Calculated properties

We ran MGGAC on a germanium-for-arsenic substitution in hexagonal ordered TaAs$_{0.4}$P$_{0.6}$ (space group P-6m2) (1 in 6) and found that its density of electronic states g(E) within roughly 0.4 eV on either side of the Fermi level is 0.246 states/eV per atom.
When a freestanding sheet of rhombohedral BiSb$_{2}$Te$_{4}$ (space group R-3m) (2 layers) is calculated with r²SCAN+D3(BJ), the density of electronic states g(E) within roughly 0.2 eV on either side of the Fermi level is 0.419 states/eV per atom.
When a neutral Se-on-Ag antisite in RaAg2SnSe4 (space group I222) (32-atom cell, from the pure elements) is calculated with DFT-PBEsol, the defect formation enthalpy ΔH$_{f}$ is 0.61 eV.
We ran DFT-PBEsol on rhombohedral ZnAlAsSe (space group R3m) and found that its static relative permittivity is 11.0.